DFT results

| Formula | Method | Remark | Result |
|---|---|---|---|
| one Ta atom replacing one Si atom 0.5 Å under the Si-terminated (112) face of WSi2 in its tetragonal form | rev-vdW-DF2 | - | height of Ta above the clean surface's top atoms -0.51 Å; displacement of Ta from the lattice site 0.35 Å; distance from Ta to the nearest Si 2.50 Å; distance from Ta to the nearest W 2.67 Å; Bader charge of Ta 0.79 e; largest displacement of a host atom 0.33 Å |
| Ta in place of one Nb atom 4.6 Å below the Nb(110) surface | rev-vdW-DF2 | - | height of Ta above the clean surface's top atoms -4.57 Å; displacement of Ta from the lattice site 0.01 Å; distance from Ta to the nearest Nb 2.86 Å; Bader charge of Ta -0.09 e; largest displacement of a host atom 0.02 Å |
| one Ta dopant at a first-layer Ti lattice site of the Ti(0001) slab | rev-vdW-DF2 | magnetic, but relaxed without spin | height of Ta above the clean surface's top atoms -0.18 Å; displacement of Ta from the lattice site 0.18 Å; distance from Ta to the nearest Ti 2.70 Å; Bader charge of Ta -1.43 e; largest displacement of a host atom 0.11 Å |
| one Ta atom replacing one Si atom 1.9 Å under the Si-terminated (10-12) face of NbSi2 | rev-vdW-DF2 | - | height of Ta above the clean surface's top atoms -1.91 Å; displacement of Ta from the lattice site 0.17 Å; distance from Ta to the nearest Nb 2.63 Å; distance from Ta to the nearest Si 2.65 Å; Bader charge of Ta 0.54 e; largest displacement of a host atom 0.66 Å |